Simulation summary

FeMnGe [P-3m1, trigonal] by r2SCAN → heat of formation -0.06 eV per atom
MgWF6 [R-3] by r2SCAN → heat of formation -3.08 eV per atom
SrGeTeO6 [P312, trigonal] by PBEsol → heat of formation -1.89 eV per atom
AgCu2SbSe4 [I-4] by r2SCAN → heat of formation -0.20 eV per atom
MoMnN2 [Pbcm, orthorhombic] by r2SCAN → heat of formation -0.64 eV per atom
SnBeK2Te4 [I-42m, tetragonal] by r2SCAN → heat of formation -0.72 eV per atom
Zn4Cu4Ca3 [I-43m, cubic] by r2SCAN → heat of formation -0.20 eV per atom
NdCd4O10B3 [Cm, monoclinic] by r2SCAN → heat of formation -2.21 eV per atom